Simulation summary

DFT-r2SCAN run on CoPd₆Zn (space group P4/mmm) finished: E_f = -0.2 eV/atom
DFT-r2SCAN run on BaScSe₂F (space group P4/mmm) finished: E_f = -2.8 eV/atom
DFT-r2SCAN run on VNi4Pt4 (space group P1) finished: E_f = -0.2 eV/atom
r²SCAN+rVV10 run on Rb₃Y₂ScS₆ (space group C2/m) finished: E_f = -2.1 eV/atom
DFT-r2SCAN run on Li₂ZrSnSe₄ (space group P2/m) finished: E_f = -1.2 eV/atom
r²SCAN+U run on NiRhO₂ (space group Pmmm) finished: E_f = -0.8 eV/atom
DFT-r2SCAN run on InHfNbO₆ (space group P3̄1c) finished: E_f = -2.8 eV/atom
DFT-r2SCAN run on Cs₂YZn₃F₁₂ (space group R3̄m) finished: E_f = -3.0 eV/atom